Calculated properties

We ran r2SCAN on Y₅IrPd₂ (Pbam) and found that its mean Bader atomic volume of yttrium is 17.9 Å3, its mean Bader atomic volume of iridium is 38.8 Å3 and its mean Bader atomic volume of palladium is 36.0 Å3.

We ran r2SCAN on Zr₂Fe₁₅Al₂ (R-3m) and found that its mean Bader atomic volume of zirconium is 14.6 Å3, its mean Bader atomic volume of iron is 13.6 Å3 and its mean Bader atomic volume of aluminum is 9.8 Å3.

We ran r2SCAN on Mg₄Pd₁₅Cu (P4/mmm) and found that its mean Bader atomic volume of magnesium is 5.3 Å3, its mean Bader atomic volume of palladium is 17.8 Å3 and its mean Bader atomic volume of copper is 11.3 Å3.

We ran r2SCAN on ScPdP (P2₁/m) and found that its mean Bader atomic volume of scandium is 10.5 Å3, its mean Bader atomic volume of palladium is 17.7 Å3 and its mean Bader atomic volume of phosphorus is 19.2 Å3.

When ZrNbCu (P4/nmm) is calculated with r2SCAN, the mean Bader atomic volume of zirconium is 15.9 Å3, the mean Bader atomic volume of niobium is 20.0 Å3 and the mean Bader atomic volume of copper is 16.6 Å3.

When Ra₃Fe₂AmO₉ (P-3m1) is calculated with r²SCAN+U, the mean Bader atomic volume of radium is 23.9 Å3, the mean Bader atomic volume of iron is 8.0 Å3, the mean Bader atomic volume of americium is 13.3 Å3 and the mean Bader atomic volume of oxygen is 12.8 Å3.

We ran r2SCAN on HfPdZn (P4/mmm) and found that its mean Bader atomic volume of hafnium is 14.7 Å3, its mean Bader atomic volume of palladium is 19.7 Å3 and its mean Bader atomic volume of zinc is 15.2 Å3.

When CsAg₂InBr₆ (R3) is calculated with r²SCAN+rVV10, the mean Bader atomic volume of cesium is 38.0 Å3, the mean Bader atomic volume of silver is 21.1 Å3, the mean Bader atomic volume of indium is 15.8 Å3 and the mean Bader atomic volume of bromine is 35.2 Å3.

When Bi₆VO₈(PO₄)₂ (C2) is calculated with r²SCAN+U, the mean Bader atomic volume of bismuth is 18.1 Å3, the mean Bader atomic volume of vanadium is 7.1 Å3, the mean Bader atomic volume of phosphorus is 2.9 Å3 and the mean Bader atomic volume of oxygen is 13.6 Å3.

When C₂₄H₂₆Cl₂N₄O₁₂ (P2/c) is calculated with r²SCAN+rVV10, the mean Bader atomic volume of carbon is 8.8 Å3, the mean Bader atomic volume of hydrogen is 3.4 Å3, the mean Bader atomic volume of oxygen is 17.5 Å3, the mean Bader atomic volume of nitrogen is 14.2 Å3 and the mean Bader atomic volume of chlorine is 36.6 Å3.

We ran r2SCAN on V₇Ni₆ (R-3m) and found that its mean Bader atomic volume of vanadium is 11.4 Å3 and its mean Bader atomic volume of nickel is 13.0 Å3.

When BaLaAg₁₀ (Pmmm) is calculated with r2SCAN, the mean Bader atomic volume of barium is 27.2 Å3, the mean Bader atomic volume of lanthanum is 24.5 Å3 and the mean Bader atomic volume of silver is 21.2 Å3.

We ran r2SCAN on Mn₂Pd₆Cu (P4₂/mnm) and found that its mean Bader atomic volume of manganese is 10.7 Å3, its mean Bader atomic volume of palladium is 16.3 Å3 and its mean Bader atomic volume of copper is 11.5 Å3.

We ran r²SCAN+rVV10 on Na3TlCl6 (C2) and found that its mean Bader atomic volume of sodium is 9.0 Å3, its mean Bader atomic volume of thallium is 17.6 Å3 and its mean Bader atomic volume of chlorine is 34.1 Å3.

We ran r2SCAN on CsB9H14 (P-1) and found that its mean Bader atomic volume of cesium is 39.4 Å3, its mean Bader atomic volume of boron is 5.9 Å3 and its mean Bader atomic volume of hydrogen is 10.5 Å3.

When PdIBr₄ (P-1) is calculated with r²SCAN+rVV10, the mean Bader atomic volume of palladium is 15.5 Å3, the mean Bader atomic volume of iodine is 40.7 Å3 and the mean Bader atomic volume of bromine is 33.1 Å3.

When BaSrBiO₄ (I4mm) is calculated with r2SCAN, the mean Bader atomic volume of barium is 24.9 Å3, the mean Bader atomic volume of strontium is 18.8 Å3, the mean Bader atomic volume of bismuth is 14.0 Å3 and the mean Bader atomic volume of oxygen is 16.4 Å3.

When LaAu5In (P4/nmm) is calculated with r2SCAN, the mean Bader atomic volume of lanthanum is 20.9 Å3, the mean Bader atomic volume of gold is 21.4 Å3 and the mean Bader atomic volume of indium is 16.0 Å3.

We ran r2SCAN on Ca₃Pt₇Ga₂ (R-3m) and found that its mean Bader atomic volume of calcium is 13.3 Å3, its mean Bader atomic volume of platinum is 22.2 Å3 and its mean Bader atomic volume of gallium is 12.2 Å3.

When Sc2SnSe (Pmmn) is calculated with r2SCAN, the mean Bader atomic volume of scandium is 12.2 Å3, the mean Bader atomic volume of tin is 36.7 Å3 and the mean Bader atomic volume of selenium is 30.7 Å3.

We ran r2SCAN on YMg₃Ag (P2₁/m) and found that its mean Bader atomic volume of yttrium is 20.0 Å3, its mean Bader atomic volume of magnesium is 17.3 Å3 and its mean Bader atomic volume of silver is 45.0 Å3.

We ran r2SCAN on CeCo₂P₂ (I4/mmm) and found that its mean Bader atomic volume of cerium is 17.8 Å3, its mean Bader atomic volume of cobalt is 11.1 Å3 and its mean Bader atomic volume of phosphorus is 15.8 Å3.

When In₆TeO₁₂ (R-3) is calculated with r2SCAN, the mean Bader atomic volume of indium is 11.8 Å3, the mean Bader atomic volume of tellurium is 8.6 Å3 and the mean Bader atomic volume of oxygen is 12.9 Å3.

We ran r2SCAN on Mg₂AgGa₂Al₂ (C2/m) and found that its mean Bader atomic volume of magnesium is 7.6 Å3, its mean Bader atomic volume of silver is 31.6 Å3, its mean Bader atomic volume of gallium is 27.7 Å3 and its mean Bader atomic volume of aluminum is 16.1 Å3.

When C₁₃H₁₀BrNO (P2₁) is calculated with r²SCAN+rVV10, the mean Bader atomic volume of carbon is 10.2 Å3, the mean Bader atomic volume of hydrogen is 5.9 Å3, the mean Bader atomic volume of oxygen is 16.8 Å3, the mean Bader atomic volume of nitrogen is 15.1 Å3 and the mean Bader atomic volume of bromine is 35.2 Å3.

We ran r²SCAN+rVV10 on C₉H₁₃Cl₂N₃O (P-1) and found that its mean Bader atomic volume of carbon is 9.9 Å3, its mean Bader atomic volume of hydrogen is 4.1 Å3, its mean Bader atomic volume of oxygen is 18.6 Å3, its mean Bader atomic volume of nitrogen is 12.2 Å3 and its mean Bader atomic volume of chlorine is 33.6 Å3.

When Sn2SbSe6 (C2/m) is calculated with r²SCAN+rVV10, the mean Bader atomic volume of tin is 16.7 Å3, the mean Bader atomic volume of antimony is 19.6 Å3 and the mean Bader atomic volume of selenium is 30.9 Å3.

We ran r2SCAN on AgCu₃S₂ (Ibam) and found that its mean Bader atomic volume of silver is 19.2 Å3, its mean Bader atomic volume of copper is 17.2 Å3 and its mean Bader atomic volume of sulfur is 21.5 Å3.

When Sc₄P₃ (I-43d) is calculated with r2SCAN, the mean Bader atomic volume of scandium is 11.2 Å3 and the mean Bader atomic volume of phosphorus is 26.6 Å3.

When Fr₂Li₂SiO₄ (P-1) is calculated with r2SCAN, the mean Bader atomic volume of francium is 35.9 Å3, the mean Bader atomic volume of lithium is 3.1 Å3, the mean Bader atomic volume of silicon is 2.9 Å3 and the mean Bader atomic volume of oxygen is 17.8 Å3.

When Sr₂ZnAs (Amm2) is calculated with r²SCAN+rVV10, the mean Bader atomic volume of strontium is 21.6 Å3, the mean Bader atomic volume of zinc is 32.7 Å3 and the mean Bader atomic volume of arsenic is 38.8 Å3.

We ran r2SCAN on YRh2Ga (R-3m) and found that its mean Bader atomic volume of yttrium is 15.2 Å3, its mean Bader atomic volume of rhodium is 20.1 Å3 and its mean Bader atomic volume of gallium is 13.5 Å3.